Calculated properties

compound & space group & case & functional & remark & result \\
\hline
La6Ge2AsTe3 & P-1 & - & LDA & - & electronic DOS in a window of about ±0.4 eV centered on the Fermi energy 0.282 states/eV per atom \\
Hf2TiGeO8 & Pmmm & neutral O vacancy (next to 1 Hf and 2 Ti), 36-atom cell & mBEEF & - & calculated largest energy gap near the Fermi level 2.509 eV; calculated E_gap (HOMO-LUMO) 0.000 eV \\
BiSbTe & Pnma & tin incorporated on the antimony sublattice (Sn_{Sb}), 1/8 substitution & HSE06 & - & substitution energy 0.57 eV \\
TaRhP & P31m & neutral phosphorus vacancy (V_{P}) (3-fold site), 27 atoms/cell & r²SCAN+SOC & - & electronic DOS in a window of about ±0.4 eV centered on the Fermi energy 0.618 states/eV per atom \\
CaMgP2TeSe5 & P1 & - & r²SCAN+D3(BJ) & doubtful & electron effective mass 0.67 m_0 \\
ZnMoF6 & C2/m & ultrathin sheet, layer number N = 1 & HSE06+SOC & - & maximum spin magnetic moment on a single atom 1.735 Bohr magnetons; maximum absolute m_orb over all atomic sites 0.126 Bohr magnetons \\
SrRhAs & P213 & (001) facet, d_slab = 6.5 Å & r2SCAN & - & average nearest-neighbor distance ⟨d_NN⟩ 2.524 Å; separation of the film's two opposite outermost atomic planes 4.976 Å; separation of the closest pair of atoms 2.332 Å \\
AgCuIn2Se2Te2 & C2 & neutral selenium interstitial (Se_{i}), 32 atoms/cell & HSE06 & - & calculated largest energy gap near the Fermi level 0.958 eV; calculated E_gap (HOMO-LUMO) 0.958 eV \\
Hf2Pt2AlSb & I-42d & - & r²SCAN+D3(BJ) & - & mean atomic volume 20.2 Å³/atom \\
PdSnS4 & P2/m & sheet, 1 layer & HSE06+BSE & - & binding energy E_b of the lowest-energy direct exciton 0.664 eV; optical gap (lowest bright exciton) 1.415 eV \\
Hf2CN & P4/nmm & (110) facet, d_slab = 4.6 Å & HSE06 & doubtful: it includes the strain energy of another functional's geometry & specific surface energy 1.86 J/m2 \\
MoCo2Al & Fm-3m & (110) facet, d_slab = 8.2 Å & HSE06 & doubtful: it includes the strain energy of another functional's geometry & specific surface energy 2.66 J/m2 \\
Rh7Pd & Fm-3m & - & r2SCAN & - & a-axis lattice constant 7.637 Å \\
Ti2TaB6 & P-31m & neutral tantalum vacancy (V_{Ta}), 54 atoms per supercell, pure elements as reference & PBEsol & - & defect formation energy 3.42 eV \\
LaCoGe2Si & Fmm2 & - & mBEEF & - & electronic DOS in a window of about ±0.4 eV centered on the Fermi energy 0.344 states/eV per atom \\
rutile vanadium dioxide & P42/mnm & rhodium incorporated on the vanadium sublattice (Rh_{V}), 1/8 substitution & HSE06 & doubtful: it includes the strain energy of another functional's geometry & substitution energy 5.21 eV \\